DFT results

crystal  symmetry  method  atomic volume [Å^3/atom]
ordered Ga0.25Al0.75N  Pm  DFT (PBEsol)  10.7
CoAl7  Pmmm  DFT-LDA  14.2